According to r2SCAN+rVV10, the reaction O-GaEt2* + O3 → O-GaEt(OOOEt)* (oxidant's insertion; following O-H* + GaEt3 → O-GaEt2* + C2H6; the grafted Ga is bonded to one O and one OH of the surface) on silanol-terminated SiO2(101) in the α-cristobalite structure, αOH = 4.9 OH/nm² (single silanols only) (1.63 nm² cell) (remark: not checked against measurements; a barrierless path may exist; a higher saddle may lie on the way; one determinant describes ozone poorly; the saddle covers only a later part of the step) has an E_act, measured from the start of the reaction coordinate of 0.03 eV and an apparent activation energy (TS relative to the separated reactants) of -1.15 eV.